- orthorhombic perovskite yttrium indium oxide(001) surface, O-terminated, with 2 O and Y beneath, from the bulk band edges: r2SCAN IP 5.79 eV